First-principles data

Formula	Symmetry	System	Theory	Height of occupied surface states above the valence-band maximum (VBM) [eV]	Direction-averaged surface stress (tensile positive) [N/m]
Ba2SrSb2	P21/c	(100) surface, ending in Sr over Sb	r2SCAN+rVV10	0.16	0.3